Calculated properties

Compound	Symmetry	System	Method	Remark	Result
orthorhombic SnZnAg2S2Te2	Fmm2, no. 42	neutral S-site vacancy, relative to the pure elements, supercell of 32 atoms	r²SCAN+SOC	doubtful: it includes the strain energy of another functional's geometry	formation enthalpy 1.8 eV
tetragonal ZnAg2GeTe4	I-4, no. 82	substitutional Ga impurity at the Ge site, 1 of 4 replaced	r²SCAN+rVV10	-	substitution energy E_sub -0.6 eV
tetragonal Ir2HfSc	P4/mmm, no. 123	(110) slab, slab thickness = 8.8 Å	HSE06	doubtful: it includes the strain energy of another functional's geometry	E_surf 2.1 J/m²
hexagonal KAs4O6Br	P6/mmm, no. 191	neutral As-site vacancy, supercell size: 36 atoms	GAM	-	largest local spin magnetic moment μ_spin 0.280 μB
NaO2Cl	C2/c	(110) surface, 12.9 Å film	HISS	-	calculated energy gap 5.3 eV
NbIr2Rh	P4/mmm	Zr substituting for Nb, 1 in 8	r²SCAN+SOC	-	substitution energy E_sub -0.7 eV
orthorhombic ZnPtHf	Cmcm, no. 63	(100) slab, slab thickness = 8.6 Å	PET-MAD-S 1.6 (machine-learned potential)	-	E_surf 2.1 J/m²
cubic Ni2As	Fm-3m, no. 225	(111) slab, slab thickness = 9.3 Å	PBEsol+DMFT	-	max. long-lived d moment (PM state) 0.086 μB; highest instantaneous on-site magnetic moment of the d electrons 1.011 μB; quasiparticle mass enhancement 1.379
HfZrAsP	R3m	neutral Zr vacancy, 28-atom cell, from the pure elements	r2SCAN	-	formation enthalpy 3.9 eV
Rb2AcLaS4	P2/m	As substituting for S (next to 2 Ac, 1 La and 3 Rb), 1 in 16	CAM-B3LYP	doubtful	calculated maximum gap around the Fermi energy 4.043 eV
W2Mo	-	(101) film, about 12 Å thick ({310} on the underlying cubic axes)	MGGAC	-	DOS near E_F (about ±0.2 eV) 0.681 states/eV per atom
cubic BiNb3	Pm-3n, no. 223	-	PBEsol	-	V/N 19 Å³/atom